First-principles data

DD-PBE0 on HSE06 geometries run on GaN (gallium nitride), Be incorporated on the Ga sublattice complexed with a vacancy on the Ga sublattice, charge -2, spin 1, about C1 symmetry, nucleus: Ga with 4 N at 1.92 to 1.97 Å, 1.92 Å from the atom with the most spin (remark: the isotropic part lacks core polarization) finished: Fermi contact term for ⁶⁹Ga = -57.4 MHz, b(⁶⁹Ga) (axial hf term, A∥ = a + 2b) = 0.90 MHz